Computed values

bare TiN(100), reaction Ru(PhEt)(Et-chd) → Ru(PhEt)* + Et-chd* (Ru(PhEt)(Et-chd) = (1-ethyl-1,4-cyclohexadiene)(ethylbenzene)ruthenium) at a full inhibitor layer of bis(dimethylamino)dimethylsilane (bound by SiMe2(NMe2)2 → SiC4H12N* + C2H6N*; 1.1 per nm²), 1.78 nm² cell, gas at 10 Pa by transition-state theory on r²SCAN+rVV10 (remark: not checked against measurements; a spectator ligand has slipped on or left its metal; a structure isn't fully relaxed; from a constrained structure, not a true saddle; its electronic state is in doubt; with estimated vibrations) => Arrhenius activation energy of the reaction from the adsorbed state (250 °C) 2.68 eV, log10 of the prefactor of the reaction from the adsorbed state in s⁻¹ (250 °C) 13.9, log10 of the rate constant of the reaction from the adsorbed state in s⁻¹ (250 °C) -11.9
first transition state in the aqueous cleavage of the Si-O bond of Si(OH)-O at a corner of the prism Si6O9, on the edge between its two triangles, whose other corners bear H (a cluster model of SiO2) by water (helped by H3PO4), 3 further explicit waters, etchant at 1 mol/L, associative path; at this point: Si-O forms by ωB97M-V/SMD//B3LYP-D4 => Si-O Wiberg bond order (bond to the leaving group) 0.71, intrinsic atomic orbital charge on the central Si 1.91 e, intrinsic atomic orbital charge on the leaving O -0.99 e, Si-O Wiberg bond order (forming bond) 0.14
amorphous HfO2 with 6.7 OH per nm², reaction O-H* + SiMe2(nBu)(NMe2) → O-SiMe2(nBu)* + HNMe2 (SiMe2(nBu)(NMe2) = butyl(dimethylamino)dimethylsilane), 1.19 nm² cell by r²SCAN+rVV10 (remark: one patch of a glass that a learned potential made) => Bader charge of the reacting O atom at the transition state -1.36 e, Bader charge of the reacting H atom at the transition state 0.49 e, Bader charge of the reacting Si atom at the transition state 2.92 e, Bader charge of the reacting N atom at the transition state -1.32 e
chlorine-terminated Si(001)-2×1 surface, reaction Sn (second layer) + Si (top layer) → Sn (top layer) + Si (second layer) (direct exchange between the top two layers; the two bonded atoms swap places directly, with no adatom or vacancy to help), surface cell area 2.36 nm² by r²SCAN+rVV10 => zero-point correction to the activation barrier -0.04 eV, zero-point correction to the reaction energy -0.01 eV
Y- and Nb-codoped o-ZrO₂ (Pca2₁), Y at 3.12% and Nb at 3.12% of the cation sublattice, no applied stress, random alloy modelled by one Zr₃₀YNbO₆₄ SQS, single-domain, axis convention: 1 the longest axis, 3 parallel to P on the fluorite-referenced branch by PBEsol (remark: not checked against measurements) => piezoelectric constant d33 -2.5 pm/V, piezoelectric constant d31 -2.8 pm/V, piezoelectric constant d32 -3.0 pm/V, piezoelectric constant d15 -3.3 pm/V, piezoelectric constant d24 10.0 pm/V, piezoelectric constant d33,f of a clamped film (along c) -4.44 pm/V
a-InGaZnO₄ at a low density of 5.24 g/cm³, In atom (neighbours O at 2.13, 2.13, 2.14, 2.15, 2.34 and 2.35 Å; nearest metal Zn at 2.97 Å; 4.88 Å from the defect) at an O vacancy (charge +1; the missing O was bonded to 2 Ga and 1 Zn; nearest metals Ga at 1.8 Å, Zn at 2.1 Å, Ga at 2.5 Å, In at 3.4 Å and In at 3.7 Å) by r²SCAN (remark: a learned potential made the glass; this form is never the stable one in HSE06) => net s spin on the atom (in its PAW sphere) 0.002 electrons, net p spin on the atom (in its PAW sphere) 0.001 electrons, net d spin on the atom (in its PAW sphere) 0.000 electrons
Mo(110) slab with a p(2×1) array of O adatoms in threefold-coordinated hollows (½ monolayer), B atom (in BH2; bonded to 2 H, and to O of the surface) of reacted B2H6 (split into B2H5 (on Mo and O) and H (on Mo)), 0.89 nm⁻² coverage by r²SCAN+rVV10 (remark: other products may be lower) => bond length B-H 1.20 Å, bond length B-O (to the surface) 1.46 Å, height above the adsorbate-free surface's top heavy atom 1.6 Å
Mo₂N (space group I4₁/amd, No. 141), suspended 0.48 nm diameter [001]-oriented nanowire, 12 atoms/cell, cell formula Mo₈N₄ by r²SCAN (remark: magnetic here, unlike the bulk, perhaps spuriously) => mean change in bond length on relaxing from the ideal cut -0.9 %, largest distance between nuclei across the wire 3.3 Å
amorphous In-Ga-Zn oxide (In:Ga:Zn = 1:4:1), Ga atom (neighbours O at 1.84, 1.86 and 1.86 Å; nearest metal Ga at 2.90 Å; 1.81 Å from the defect) with the most spin in its sphere at an O vacancy (charge +1; the missing O was bonded to 1 In and 2 Ga; nearest metals Ga at 1.5 Å, Ga at 1.8 Å, In at 2.2 Å, Ga at 3.4 Å and In at 3.4 Å) by r²SCAN (remark: not checked against measurements; a learned potential made the glass; this method's Ga and In couplings were 30 to 70% too small in two measured radicals; the isotropic part lacks core polarization; this form is never the stable one in HSE06) => isotropic ⁶⁹Ga hyperfine coupling 929 MHz, principal ⁶⁹Ga hyperfine value (smallest in size) 870 MHz, principal ⁶⁹Ga hyperfine value (middle in size) 877 MHz, principal ⁶⁹Ga hyperfine value (largest in size) 1039 MHz
the reaction SiH2CH3* → SiHCH3* + H* on Co/Si-terminated CoSi2(110) by rev-vdW-DF2 => Si-H distance in the transition state (breaking bond) 2.31 Å, magnitude of the transition state's imaginary frequency (rigid slab) 414 cm-1, net Bader charge on the adsorbate in the transition state 0.09 e, zero-point correction to the forward barrier -0.07 eV
reaction C₂H₂* + O* → CHC* + OH* on the Ir(111) surface by harmonic transition-state theory on rev-vdW-DF2 (remark: this method missed its lab check on barriers) => log10 of the forward rate constant in s⁻¹ (200 °C, per site at unit coverages) -3.7, log10 of the forward rate constant in s⁻¹ (300 °C, per site at unit coverages) -0.7, log10 of the forward rate constant in s⁻¹ (400 °C, per site at unit coverages) 1.4, log10 of the backward rate constant in s⁻¹ (300 °C, per site at unit coverages) 5.6
aqueous-phase ligand substitution [NbF₅(H₂O)₂] + F⁻ → [NbF₆]⁻ + 2 H₂O by ωB97M-V/SMD//B3LYP-D4 with no outer waters (remark: this method missed its lab check; the method's mean absolute error on like measurements is 8.1 log units) => log10 of the binding constant at 25 °C 26.6, standard Gibbs energy of reaction at 25 °C -151.9 kJ/mol